Simulation summary

1. O4SiZr (I41/amd), point defect Ni_i: DD-RSH-CAM nearest-neighbor Ni-O distance (charge state +3) 1.80 Å, nearest-neighbor Ni-O distance (charge state +2) 1.92 Å, nearest-neighbor Ni-O distance (charge state +1) 1.91 Å, nearest-neighbor Ni-O distance (charge state -1) 1.97 Å, nearest-neighbor Ni-O distance (charge state -2) 1.96 Å